Computed values

With r2SCAN-D4//ωB97X-D3(BJ), we obtain for the gas-phase oxygen transfer Ir(MeCp) + N2O → IrO(MeCp) + N2 (remark: the same calculation in ωB97M-V missed its lab check on transition metals' reaction enthalpies; strong spin-orbit coupling is left out) a reaction enthalpy at 298 K of -463.3 kJ/mol.
Calculations on an O atom (bonded to 2 In and 2 Zn at 2.04 to 2.22 Å) in amorphous In-Zn oxide (In:Zn = 2:1) (defect-free, quenched sample 1) with LAK on r2SCAN geometries (remark: such values missed their lab check; a learned potential made the glass) yield a quadrupole coupling C_Q of ¹⁷O of 3.32 MHz.
Calculations on the reaction Si-CH3 + H2O → Si-OH + CH4 of one molecule with one Si-CH3 bond in porous low-k organosilicate glass (SiCOH) with two methyl groups per three Si atoms (simulated as Si27C18O45H54) (transition state for one representative 1.84 Å Si–C bond, attacked Si coordinated by 3 O and 1 C, leaving C by 3 H and 1 Si at 111°, 111° and 111° to that bond) with r2SCAN+rVV10 (remark: the glass is a bond-switching model) yield an imaginary wavenumber with the rest of the glass held still of 1122 cm-1, a distance from the attacked Si to the leaving C of 2.16 Å, a distance from the attacked Si to the molecule's O of 1.85 Å, a distance from the molecule's O to the transferred H of 1.24 Å and a distance from the leaving C to the transferred H of 1.34 Å.
With optB88-vdW//r2SCAN+rVV10, we obtain for the reaction Mo(MeCp)(CO)2(NO) → Mo(MeCp)(CO)2* + NO* (Mo(MeCp)(CO)2(NO) = dicarbonyl(methylcyclopentadienyl)(nitrosyl)molybdenum) on pristine C54-TiSi2(001) (simulation cell cross-section 1.57 nm²) (remark: r2SCAN+rVV10 missed its lab check on barriers; from a constrained structure, not a true saddle; the adsorbed molecule has a nearly broken bond; the slab has a lower form) an activation barrier (from the adsorbed state) of 0.24 eV.
With r2SCAN on HSE06 geometries, we obtain for a Fe atom occupying a Zr lattice site in baddeleyite (O2Zr) (charge +1, spin 5/2, about C1 symmetry, nucleus: O with 1 Fe at 1.80 Å and 2 Zr at 2.17 to 2.21 Å, 1.8 Å from the atom with the most spin) (remark: in a test radical the isotropic part was over 25% off the all-electron value) an isotropic ¹⁷O hyperfine coupling a of -7.81 MHz and an axial ¹⁷O hyperfine coupling b (A∥ = a + 2b) of -4.30 MHz.
Calculations on the etch step (*O)(*Si)(*SiH)SiF + HF(g) + H2O(g) → (*O)(*SiH)SiF2 + *SiH + H2O(g) (HF breaking the Si-Si back bond, with H2O as the proton's relay; O inserted in one of its back bonds) on Si(100)-(2×1), with one H on each dimer atom (1.18 nm² cell) with HSE06-D3(BJ)//r2SCAN+rVV10 (remark: its k-points omit Γ, so the gap may be too wide; the saddle covers only a later part of the step) yield a theoretical gap of the thin slab with its surface states (at the transition state) of 1.95 eV.
Calculations on the gas-phase EI fragmentation ZrCl2I + e⁻ → [ZrClI]⁺ + Cl + 2e⁻ with ωB97M-V//ωB97X-D3(BJ) (remark: not checked against measurements) yield a thermochemical threshold energy at 0 K of 12.35 eV.
Calculations on the reaction GaCH3(g) + H* → GaH(CH3)* (insertion in a surface bond) at a surface Al atom on H-covered AlN(0001) (H on three top atoms in four, 1.00 nm² cell) with transition-state theory on rev-vdW-DF2//r2SCAN+rVV10 (remark: not checked against measurements; the saddle may be that of another motion) yield a log10 of the rate of crossing the barrier in s⁻¹ (from the gas at 1 Torr, per free site, 1600 °C) of 4.4, a log10 of the rate constant of crossing the barrier in s⁻¹ (from the adsorbed state, 1100 °C) of 7.7, a log10 of the rate constant of crossing the barrier in s⁻¹ (from the adsorbed state, 1350 °C) of 8.5 and a log10 of the rate constant of crossing the barrier in s⁻¹ (from the adsorbed state, 1600 °C) of 9.1.
Calculations on Cr on Al's site in alpha-AlF3 in R-3c (with the pure elements as reservoirs) with HSE06 hybrid DFT (remark: a hybrid suits this metal reservoir poorly; not checked against measurements) yield a formation energy with Fermi level in mid gap of 2.83 eV, a most stable charge with Fermi level in mid gap of 0.00 e, a formation energy with Fermi level at valence band top (charge +1) of 0.65 eV, a formation energy with Fermi level at valence band top (charge 0) of 2.83 eV and a formation energy with Fermi level at valence band top (charge -1) of 10.74 eV.
With GGA-PBEsol, we obtain for t-phase ZrO2 (P42/nmc) with 3.12% Ba (cation-site basis) and 1.56% compensating O vacancies (O-site basis) (in-plane lattice fixed to the polar phase's (001) plane at -2% biaxial strain, most stable orientation of this phase, one Zr31BaO63 special quasirandom structure) (remark: not checked against measurements) a theoretical band gap (counting any defect levels) of 3.85 eV.
Calculations on H abstraction from H2O* by Me-amd* yielding OH* and HMe-amd* on the (111) surface of rhodium (HMe-amd: N,N'-dimethylacetamidine, Me-amd: N,N'-dimethylacetamidinate) with rev-vdW-DF2 (remark: not checked against measurements) yield a reaction energy (each species adsorbed separately) of 0.01 eV.
Calculations on wurtzite AlN with B on 8.33% of the cation sites and Y on 8.33% of the cation sites (stress-free, one quasi-random Al40B4Y4N48 cell) with r2SCAN meta-GGA (remark: not checked against measurements) yield a lattice constant a of 3.142 Å and a lattice constant c of 4.955 Å.
Calculations on the reaction O-H* + MoO2Cl2 → O-MoO2Cl* + HCl at a full inhibitor layer of phenol (bound by phenol + OH* → C6H5O* + H2O; 3.6 per nm²) on OH-terminated amorphous Al2O3 (7.2 OH nm⁻²) (simulation cell cross-section 1.11 nm²) with rev-vdW-DF2//r2SCAN+rVV10 (remark: not checked against measurements; one patch of a glass that a learned potential made; the separated products may be too high; the slab has a lower form) yield a reaction energy (from the separated reactants to the separated products) of -0.03 eV.
With LAK on r2SCAN geometries, we obtain for an O atom (bonded to 3 In; 2.82 Å from the defect) at an O vacancy (charge +2; the missing O was bonded to 3 In; nearest metals In at 2.0 Å, In at 2.3 Å, In at 2.7 Å, In at 3.2 Å and In at 3.3 Å) in non-crystalline In-Zn oxide of metal composition In:Zn = 5:1 (remark: such values missed their lab check; a learned potential made the glass; the sign means little, as η is near 1) a quadrupole coupling C_Q of ¹⁷O of -2.47 MHz.
With PBEsol ΔSCF on r2SCAN+rVV10 geometries, we obtain for an O atom (in C5MoO5; bonded to C; O-C 1.15 Å) of the adsorbed product of the step Mo(CO)6 → Mo(CO)5* + CO on hydroxylated monoclinic HfO2(-111), with 2.3 terminal OH and 2.3 bridging OH per nm² (coverage 0.76 per nm²) (remark: its lab check passed, but had no case like this; the product may have lower forms) a core-level O 1s binding energy (from the vacuum level of the adsorbate-free surface, calibrated to one measured line) of 537.78 eV and a core-level O 1s binding-energy shift (relative to the substrate's own line) of 2.44 eV.
With HSE06 on r2SCAN+rVV10 geometries, we obtain for Sr-doped rocksalt Zn0.67Mg0.33O with 8.33% of the cation sites substituted (zero stress, one Zn28Mg16Sr4O48 special quasirandom structure (SQS)) (remark: not checked against measurements) a highest filled level relative to the wurtzite phase's (aligned at the anions) of 0.30 eV and a lowest empty level relative to the wurtzite phase's (aligned at the anions) of 0.44 eV.